In2AlSbAs2 (I-4m2), -3% biaxial strain in the (001) plane / PBE0 / theoretical band gap 1.0 eV